Computed values

Compound & Space group & Method & Remark & Mixing enthalpy with respect to P-3m1 Rb$_2$PdC$_2$ and P-3m1 Cs$_2$PdC$_2$ [meV/atom] \\
\hline
ordered Cs$_{0.5}$Rb$_{1.5}$PdC$_2$ & No. 8 & GGA-PBE & doubtful: it includes the strain energy of another functional's geometry & 3.137 \\